Simulation summary

RPBE//rev-vdW-DF2 predicts that the reaction MoOCl4* → MoCl4* + O* on Mo/Si-terminated tetragonal MoSi2(110) (remark: this method puts whole depositions too far uphill) has a reaction energy (each species adsorbed separately) of -0.66 eV. HSE06 on r2SCAN+rVV10 geometries gives tetragonal P42/nmc HfO2 with K substituting 6.25% of the cation sites and charge-compensating vacancies on 4.69% of the O sites (cell and ions relaxed to zero stress, single Hf30K2O61 SQS cell) (remark: not checked against measurements; the tetragonal cell is distorted, and is tetragonal only on average) a computed band gap (counting any defect levels) of 6.0 eV.